Calculated properties

We ran LAK on r2SCAN geometries on an O atom (bonded to 4 In at 2.16 to 2.23 Å) in reduced-density amorphous InGaZnO₄ (ρ = 5.24 g cm⁻³) (defect-free, melt-quenched sample 8) (remark: such values missed their lab check; a learned potential made the glass) and found that its C_Q(¹⁷O) is 1.69 MHz.